Q: What does transition-state theory on optB88-vdW//r2SCAN+rVV10 give for the reaction Ru(tmm)(CO)3 → C7H5O3Ru* + H* (by C-H scission; Ru(tmm)(CO)3 = tricarbonyl(trimethylenemethane)ruthenium) at a full inhibitor layer of ethanol (bound by EtOH → C2H5O* + ½ H2; 5.7 per nm²) on bare ruthenium(0001) (surface cell area 1.57 nm², p = 10 Pa) (remark: not checked against measurements; an unconfirmed saddle; assumes that the H is carried off; the inhibitors move aside, over an unknown barrier; with estimated vibrations)?
A: The log10 of the site-normalised net rate (s⁻¹) at 150 °C, parallel reactions not considered is -10.4, the log10 of the site-normalised net rate (s⁻¹) at 250 °C, parallel reactions not considered is -8.6 and the log10 of the site-normalised net rate (s⁻¹) at 350 °C, parallel reactions not considered is -7.4.

Task: estimate the transition-state theory on r2SCAN+rVV10 result for the reaction O-H* + Hf(MeCp)2Me2 → O-Hf(MeCp)Me2* + MeCpH (Hf(MeCp)2Me2 = dimethylbis(methylcyclopentadienyl)hafnium) at a full inhibitor layer of bis(dimethylamino)dimethylsilane (bound by SiMe2(NMe2)2 + H* → SiC4H12N* + C2H7N; 1.7 per nm²) on amorphous HfO₂ with 6.7×10¹⁴ OH/cm² (surface cell area 1.19 nm², p = 10 Pa) (remark: not checked against measurements; a higher saddle may lie on the way; a surface atom is drawn up, over an unknown barrier; an unconfirmed saddle; crowded by its periodic images; one patch of a glass that a learned potential made; with estimated vibrations).
Answer: log10 of the site-normalised net rate (s⁻¹) at 150 °C, parallel reactions not considered -34.2, log10 of the site-normalised net rate (s⁻¹) at 250 °C, parallel reactions not considered -28.2 and log10 of the site-normalised net rate (s⁻¹) at 350 °C, parallel reactions not considered -24.1

Task: estimate the transition-state theory on r2SCAN+rVV10 result for the reaction [C6H5N]H* + HfCl4 → [C6H5N]HfCl3* + HCl at a full inhibitor layer of aniline (bound by aniline → C6H6N* + H*; 1.4 per nm²), less one molecule per cell, on dehydrated amorphous SiO₂ with 1.4 free OH groups per nm² and strained, exposed Si atoms (surface cell area 1.45 nm², p = 10 Pa) (remark: not checked against measurements; an unconfirmed saddle; one patch of a glass that a learned potential made; the slab has a lower form; with estimated vibrations).
Answer: log10 of the site-normalised net rate (s⁻¹) at 150 °C, parallel reactions not considered -9.2, log10 of the site-normalised net rate (s⁻¹) at 250 °C, parallel reactions not considered -5.3 and log10 of the site-normalised net rate (s⁻¹) at 350 °C, parallel reactions not considered -4.3

Q: What does transition-state theory on HSE06-D3(BJ)//r2SCAN+rVV10 give for the reaction [C5H7O2]* + Ru(cymene)(chd) → [C5H7O2]Ru(cymene)* + chd (Ru(cymene)(chd) = (1,3-cyclohexadiene)(p-cymene)ruthenium) at a full inhibitor layer of acetylacetone (enol) (bound by Hacac + NH2* → C5H7O2* + NH3; 3.4 per nm²) on a-Si₃N₄ surface bearing 4.3 NH₂ groups and 4.3 NH groups per nm² (surface cell area 1.16 nm², p = 10 Pa) (remark: not checked against measurements; its edge-sharing tetrahedra may be unusually reactive; no saddle was found; one patch of a glass that a learned potential made; the products lie above the transition state; the slab has a lower form; with estimated vibrations)?
A: The log10 of the site-normalised net rate (s⁻¹) at 150 °C, parallel reactions not considered is -27.8, the log10 of the site-normalised net rate (s⁻¹) at 250 °C, parallel reactions not considered is -22.5 and the log10 of the site-normalised net rate (s⁻¹) at 350 °C, parallel reactions not considered is -18.9.

Q: What does transition-state theory on optB88-vdW//r2SCAN+rVV10 give for the reaction Mo(CO)6 → Mo(CO)5* + CO* at a full inhibitor layer of 3-hexyne (bound by hexyne → C6H9* + ½ H2; 3.4 per nm²) on bare tungsten(110) (surface cell area 1.48 nm², p = 10 Pa) (remark: not checked against measurements; a structure isn't fully relaxed; from a constrained structure, not a true saddle; other bonds change too; the product can fall back, so it assumes a further step that takes 1 s; with estimated vibrations)?
A: The log10 of the site-normalised net rate (s⁻¹) at 150 °C, parallel reactions not considered is -28.3, the log10 of the site-normalised net rate (s⁻¹) at 250 °C, parallel reactions not considered is -23.5 and the log10 of the site-normalised net rate (s⁻¹) at 350 °C, parallel reactions not considered is -21.4.

Task: estimate the transition-state theory on HSE06-D3(BJ)//r2SCAN+rVV10 result for the reaction O-[C6H15Si]* + MoO2Cl2 → O-MoOCl2(O[C6H15Si])* at a full inhibitor layer of butyl(dimethylamino)dimethylsilane (bound by SiMe2(nBu)(NMe2) + H* → SiC6H15* + C2H7N; 2.7 per nm²) on amorphous Al₂O₃ with 7.2×10¹⁴ OH/cm² (surface cell area 1.11 nm², p = 10 Pa) (remark: not checked against measurements; a higher saddle may lie on the way; an unconfirmed saddle; one patch of a glass that a learned potential made; the product can fall back, so it assumes a further step that takes 1 s; the slab has a lower form; with estimated vibrations).
Answer: log10 of the site-normalised net rate (s⁻¹) at 250 °C, parallel reactions not considered -8.4, log10 of the site-normalised net rate (s⁻¹) at 400 °C, parallel reactions not considered -8.8 and log10 of the site-normalised net rate (s⁻¹) at 550 °C, parallel reactions not considered -9.8

Task: estimate the transition-state theory on rev-vdW-DF2//r2SCAN+rVV10 result for the reaction RuO4 → RuO3* + O* at a full inhibitor layer of iodoethane (bound by EtI → C2H5* + I*; 2.7 per nm²), less one molecule per cell, on bare copper(111) (surface cell area 1.48 nm², p = 10 Pa) (remark: not checked against measurements; the product can fall back, so it assumes a further step that takes 1 s; with estimated vibrations).
Answer: log10 of the site-normalised net rate (s⁻¹) at 150 °C, parallel reactions not considered -5.5, log10 of the site-normalised net rate (s⁻¹) at 250 °C, parallel reactions not considered -4.3 and log10 of the site-normalised net rate (s⁻¹) at 350 °C, parallel reactions not considered -3.5

Task: estimate the transition-state theory on optB88-vdW//r2SCAN+rVV10 result for the reaction Ru(C6H6)(chd) → Ru(chd)* + C6H6* (Ru(C6H6)(chd) = (benzene)(1,3-cyclohexadiene)ruthenium) at a full inhibitor layer of aniline (bound by aniline → C6H6N* + ½ H2; 4.5 per nm²) on clean (100)-oriented TiN surface (surface cell area 1.78 nm², p = 10 Pa) (remark: not checked against measurements; a structure isn't fully relaxed; from a constrained structure, not a true saddle; the final products' energy is unknown; with estimated vibrations).
Answer: log10 of the site-normalised net rate (s⁻¹) at 150 °C, parallel reactions not considered -72.0, log10 of the site-normalised net rate (s⁻¹) at 250 °C, parallel reactions not considered -58.5 and log10 of the site-normalised net rate (s⁻¹) at 350 °C, parallel reactions not considered -49.2

Task: estimate the transition-state theory on ωB97M-V//r2SCAN+rVV10 result for the reaction C2H3O2* + H2 → AcOH + H* at a full inhibitor layer of acetic acid (bound by AcOH + OH* → C2H3O2* + H2O; 4.1 per nm²) on amorphous TiO2 with 4.1 OH per nm² (1.46 nm² cell, gas at 10 Pa) (remark: r2SCAN+rVV10 missed its lab check on layers' densities and losses; a higher saddle may lie on the way; one patch of a glass that a learned potential made; the loss may only thin the layer).
Answer: log10 of the site-normalised net rate (s⁻¹) at 150 °C, parallel reactions not considered -18.9, log10 of the site-normalised net rate (s⁻¹) at 250 °C, parallel reactions not considered -14.6, log10 of the site-normalised net rate (s⁻¹) at 350 °C, parallel reactions not considered -11.7 and log10 of the site-normalised net rate (s⁻¹) at 450 °C, parallel reactions not considered -9.6